Crystal, Symmetry, System, Method, Result
Bi2Sb2Ga2Te9, No. 12, -, r²SCAN+rVV10, volume 32.1 Å³/atom
Ba4Ge2O, P21/m, -, WC, density of states within about 0.4 eV of the Fermi level 0.343 states/eV per atom
VSn2Se6, C2/m, "sheet, 1 layer", r²SCAN+D3(BJ), mean distance to the nearest neighbour 2.609 Å; height between the outermost atoms 3.212 Å; lattice constant a 3.683 Å; lattice constant b 19.64 Å
chalcopyrite AgAlS2, I-42d, "Hg substituting for Al, 1 in 8", DFT-PBEsol, substitution energy 3.39 eV